Calculated properties

We ran MACE-MPA-0 (machine-learned potential) on PbHgS2 (P3m1) and found that its formation energy per atom is -0.2 eV atom⁻¹.

When Fe4CoPtNi2 (P4/mmm) is calculated with DFT (PBE), the formation energy per atom is 0.0 eV atom⁻¹.

In experiments on Ta2O5 (β), the formation enthalpy is -489 kcal/mol, or -3.029 eV/atom (powder, 298.15 K, combustion bomb calorimetry). We ran MACE-MPA-0 (machine-learned potential) on Ta2O5 (Pmmn) (remark: doubtful) and found that its formation energy per atom is -3.0 eV atom⁻¹.

We ran DFT (PBE) on InGaNSb (P3m1) and found that its formation energy per atom is 0.1 eV atom⁻¹.

When CsNS (Amm2) is calculated with r2SCAN+D4, the formation energy per atom is -0.1 eV atom⁻¹.

When V2Te3 (R-3) is calculated with r2SCAN meta-GGA (remark: doubtful: it includes the strain energy of another functional's geometry), the formation energy per atom is -0.5 eV atom⁻¹.

When TiMoCoAl (Pmmm) is calculated with DFT (PBE), the formation energy per atom is -0.3 eV atom⁻¹.

We ran vdW-DF-C09 on cubic SrCoO3 and found that its formation energy per atom is -2.2 eV atom⁻¹.